With r2SCAN ΔSCF, we obtain for a Ga atom (neighbours O at 1.82, 1.85 and 1.85 Å; H at 1.66 Å; nearest metal Zn at 3.02 Å; 1.66 Å from the defect) at an O vacancy holding two H (charge +2; as one H on metal and a hydroxyl; the missing O was bonded to 1 In, 1 Ga and 1 Zn; nearest metals In at 2.0 Å, Ga at 2.0 Å, Zn at 2.5 Å, Zn at 2.9 Å and Ga at 2.9 Å) in amorphous InGaZnO4 (cooled at 3 K/ps) (remark: not checked against measurements; a learned potential made the glass; without the cell's charged background, about 0.2 eV higher per unit of positive charge) a core-level Ga 2p binding-energy shift (relative to its element's mean in the defect-free film) of 0.36 eV.